{"formula": "melt-quenched amorphous InGaZnO4 (quench rate 3 K/ps)", "case": "O atom (bonded to 1 In and 3 Zn; 2.88 Å from the defect) at interstitial H (charge -1; as a hydroxyl; nearest metals Zn at 2.2 Å, In at 2.6 Å, Ga at 2.6 Å, In at 2.7 Å and In at 2.8 Å)", "xc": "r2SCAN", "remark": "such values missed their lab check; a learned potential made the glass; metals trap two of the electrons, and in HSE06 such forms are almost never as stable as charge +1; includes a lasting rearrangement of the glass", "quadrupole coupling C_Q of ¹⁷O [MHz]": 1.61, "field-gradient asymmetry η": 0.82}